DFT results

## MoSbBr (space group P6̄m2, #187)
PBE+D3(BJ) results
cell volume per atom: 22 A^3/atom

## BeCd2HgS4 (space group Pm)
DFT (PBEsol) results
electron band mass: 0.13 m_e

## Ti₂CN (space group P4/mmm, #123), +3% (001) biaxial strain
GFN1-xTB (tight binding) results
cell volume per atom: 10 A^3/atom

## Ge₂HfSiO₆ (space group P4/mmm, #123)
MACE-MPA-0 (machine-learned potential) results
min. optical phonon freq. at Γ (imag. as negative): -348.8 1/cm